formula; system; theory; remark; result
interstitial H near the interface of Si3N4 on the polar faces of Al0.25Ga0.75N; 5.4 Å into the amorphous Si3N4 from interface 2, the N face, (000-1), of Al0.25Ga0.75N against Si3N4, bonded to 1 N at charge +1, bonded to 1 Si at charge -1; TASK; "one site in one model; not converged with the cell's size; the same calculation in HSE06 missed its lab check"; transition level above valence band of Al0.25Ga0.75N (+1/-1) 2.96 eV
O-vacancy defect near the interface between Al2O3 and Al0.25Ga0.75N(0001); 3.9 Å into the amorphous Al2O3 from interface 2, the N face, (000-1), of Al0.25Ga0.75N against Al2O3, at a site bonded to 4 Al; HISS; "one site in one model; one charge is only metastable; the glass itself may hold the carrier; a lower structure may be missing; the same calculation in HSE06 missed its lab check"; transition level above valence band of Al0.25Ga0.75N (+2/+1) 5.09 eV